Compound & Space group & System & Theory & Distance from In to its nearest atom (in the bulk, charge -1) [Å] & Löwdin charge of In (in the bulk, charge -1) [e] \\
\hline
SiC & P6$_{3}$mc & indium on the silicon sublattice at the Si core of a basal 90° Shockley partial, 4H polytype, Burgers vector 1/3⟨1-100⟩, line along ⟨11-20⟩, glide plane (0001), core structure: glide set, with the single-period reconstruction, one defect per 12.3 Å of line & DFT-r2SCAN & 2.12 & 0.66 \\